Si3Sb4 in P63 by SevenNet-0 (machine-learned potential) => B0 34 GPa